First-principles data

Compound, Symmetry, Theory, Theoretical E_g [eV]
Pb(OH)Br, Pnma, HSE06 hybrid DFT, 4.1
CaAg6O8, Fm-3m, HSE06 hybrid DFT, 0.0
Na3Ce2USe6, C2/m, HSE06 hybrid DFT, 1.1
BaAu2GeS4, C222_1, HSE06 hybrid DFT, 1.8
CsEuI2Cl, P4/mbm, HSE06 hybrid DFT, 3.2
Rb2ScInBr6, R-3, HSE06 hybrid DFT, 3.2
Sr2Cr2O5N, P4/mmm, HSE06 hybrid DFT, 0.0
Ba2Cu2UTe5, C2/m, r2SCAN+rVV10, 0.3
Pu2Pt2In, P4/mbm, r2SCAN meta-GGA, 0.0
NiSiAsO, P4/nmm, HSE06 hybrid DFT, 0.0
CaAg(SeO4)2, C2/m, HSE06 hybrid DFT, 2.1
C4H20B6N2O14, P-1, HSE06 hybrid DFT, 7.4